DFT results

Q: What does ωB97M-V//PBE0-D3(BJ) give for the gas-phase reaction [IrCl(cod)]2 → 2 IrCl(cod) (cod: 1,5-cyclooctadiene) (remark: not checked against measurements)?
A: The dissociation enthalpy at 298 K is 264.0 kJ/mol and the Gibbs energy of reaction at 700 K and 1 bar is 105 kJ/mol.